formula  symmetry  theory  result
OsTc₂O₈ (osmium technetium oxide)  P3̄m1  r2SCAN+rVV10  closest Tc–O contact distance 1.70 angstrom; closest Os–O contact distance 1.95 angstrom
ScGe₂TaO₈  I4̄m2  r2SCAN meta-GGA  electron occupation of the 3d subshell per scandium atom 1.1; scandium 3d band centre (filled states only, valence band top at zero) -2.53 eV; electron occupation of the 4s subshell per germanium atom 0.5; germanium 4s band centre (filled states only, valence band top at zero) -6.87 eV; electron occupation of the 4p subshell per germanium atom 0.9; germanium 4p band centre (filled states only, valence band top at zero) -3.91 eV